First-principles data

r2SCAN predicts that In4S2SeTe3 (P1, triclinic) (remark: doubtful) has a mh* (harmonic average over directions) of 0.507 m_0. r²SCAN+D3(BJ) predicts that BiOS2Y (Ima2, orthorhombic) has a mh* (harmonic average over directions) of 0.633 m_0.